Computed values

We ran DFT-r2SCAN on SrYAgSe2S in Cmcm and found that its hole mass along the a-axis is 0.53 m₀, its effective hole mass parallel to b is 1.0 m₀ and its mh* (∥ c) is 1.2 m₀. We ran r2SCAN+rVV10 on KCeCuCl₆ in #15 and found that its μ_Ce is 0.70 μ_B and its μ_Cu is -0.46 μ_B. We ran DFT-r2SCAN on Ac2Ta2O7Cl2 in C2/m and found that its effective mass of electrons is 3.10 m₀. When MgZn in Pm-3m is calculated with DFT-r2SCAN, the real relative permittivity (n² − k²) at 633 nm is -28 and the ε″(633 nm) is 7.2. When Mn₃Ni₂RhAs₃ in #38 is calculated with DFT-r2SCAN, the elastic modulus c11 is 189 GPa, the elastic modulus c12 is 92.6 GPa, the elastic modulus c13 is 89.4 GPa, the elastic modulus c22 is 187 GPa, the elastic modulus c23 is 106 GPa and the elastic modulus c33 is 223 GPa. When Eu₂IBr₃ in #186 is calculated with r2SCAN+rVV10, the magnitude of the spin contribution to the europium magnetic moment in the presence of SOC is 6.87 μ_B and the total spin moment M_spin with spin–orbit coupling (SOC) is 13.96 μB per formula unit. When Ga₂RuBr₈ in #12 is calculated with r2SCAN+rVV10, the volume per atom is 29.1 Å³ per atom. We ran DFT-r2SCAN on ZnIn in #194 and found that its absorption cross section per unit volume of a small sphere in water from 400 to 700 nm is 5.7 μm²/μm³ and its absorption cross section per unit volume of a small sphere in water from 700 to 1350 nm is 1.6 μm²/μm³. When LiMgRhO4 in Imma is calculated with DFT-r2SCAN, the effective hole mass parallel to b is 0.82 m₀ and the hole mass along the a-axis is 3.0 m₀. When TaNi₄Ga₃ in #166 is calculated with DFT-r2SCAN, the average partial charge on tantalum by Bader partitioning is 1.25 e, the average partial charge on nickel by Bader partitioning is -0.48 e and the average partial charge on gallium by Bader partitioning is 0.23 e. When Rh5Te8 in P-3m1 is calculated with DFT-r2SCAN, the density of states at the Fermi level with spin-orbit coupling is 0.67 per eV per atom. When La₃Au₂Ga₃ in #63 is calculated with DFT-r2SCAN, the ε″ (interband, 0.5 eV) is 58, the ε″ (interband, 0.75 eV) is 40, the ε″ (interband, 1 eV) is 36, the ε″ (interband, 1.25 eV) is 30, the ε″ (interband, 1.5 eV) is 21 and the ε″ (interband, 2 eV) is 17.